Simulation summary

- InAlN2 (P3m1), +0.75% biaxial strain in the (0001) plane: SevenNet-0 (machine-learned potential) V/N 13.4 Å3/atom
- orthorhombic CoIrRuW (#47), -0.75% axial strain in the [100] direction: optB88-vdW V/N 13.6 Å3/atom
- rhombohedral SrCaNF (#160), under biaxial strain of +1% in the (0001) plane: DFT-PBEsol V/N 17.0 Å3/atom
- monoclinic Pb6SSe2Te3 (#12), under biaxial strain of +2.4% in the (001) plane: PET-OMAD-S (machine-learned potential) V/N 30.8 Å3/atom